Calculated properties

| compound | symmetry | system | theory | remark | γ_surf [J/m²] |
|---|---|---|---|---|---|
| Mg2NiRhAs2(111) surface | P-4m2 | spin-unpolarized | r²SCAN | perhaps lowered by a distortion | 0.69 |